Task: estimate the DFT-r2SCAN result for an O atom (bonded to 1 Ga and 2 Zn; 2.78 Å from the defect) at an O vacancy (charge 0; the missing O was bonded to 1 In and 2 Ga; nearest metals Ga at 1.5 Å, In at 1.7 Å, Ga at 2.5 Å, Zn at 3.3 Å and In at 3.4 Å) in reduced-density amorphous InGaZnO₄ (ρ = 5.53 g cm⁻³) (remark: not checked against measurements; a learned potential made the glass; with the core hole its sign may differ).
Answer: initial-state O 1s binding-energy shift (relative to its element's mean in the defect-free film) -0.53 eV and initial-state O 1s binding-energy shift (relative to the same atom without the defect) -0.43 eV

Task: estimate the DFT-r2SCAN result for an O atom (bonded to 1 In, 2 Ga and 1 Zn; 2.86 Å from the defect) at an O vacancy (charge 0; the missing O was bonded to 2 Ga and 1 Zn; nearest metals Ga at 1.4 Å, Ga at 1.7 Å, Zn at 2.0 Å, Zn at 3.0 Å and In at 3.2 Å) in amorphous indium gallium zinc oxide with an atomic ratio of In:Ga:Zn = 2:1:2 (remark: not checked against measurements; a learned potential made the glass; with the core hole its sign may differ).
Answer: initial-state O 1s binding-energy shift (relative to its element's mean in the defect-free film) 0.71 eV and initial-state O 1s binding-energy shift (relative to the same atom without the defect) -0.19 eV

Q: What does DFT-r2SCAN give for an O atom (bonded to 3 In and 1 Zn; 3.18 Å from the defect) at interstitial H (charge -1; as a hydroxyl; nearest metals Zn at 2.5 Å, In at 2.8 Å, In at 2.8 Å, Ga at 3.0 Å and Ga at 3.1 Å) in amorphous In-Ga-Zn oxide (In:Ga:Zn = 4:1:1) (remark: not checked against measurements; a learned potential made the glass; it may ionize in a larger cell; metals trap two of the electrons, and in HSE06 such forms are almost never as stable as charge +1; without the cell's charged background, about 0.2 eV higher per unit of positive charge; with the core hole its sign may differ)?
A: The initial-state O 1s binding-energy shift (relative to its element's mean in the defect-free film) is -0.16 eV and the initial-state O 1s binding-energy shift (relative to the same atom without the defect) is -0.24 eV.

Q: What does DFT-r2SCAN give for an O atom (bonded to 2 In and 2 Zn; 2.88 Å from the defect) at interstitial H (charge +1; as a hydroxyl; nearest metals Zn at 2.4 Å, Zn at 2.6 Å, Zn at 2.9 Å, In at 2.9 Å and In at 3.4 Å) in amorphous indium gallium zinc oxide with an atomic ratio of In:Ga:Zn = 1:1:2 (remark: not checked against measurements; a learned potential made the glass; without the cell's charged background, about 0.2 eV higher per unit of positive charge; with the core hole its sign may differ)?
A: The initial-state O 1s binding-energy shift (relative to its element's mean in the defect-free film) is 0.81 eV and the initial-state O 1s binding-energy shift (relative to the same atom without the defect) is 0.31 eV.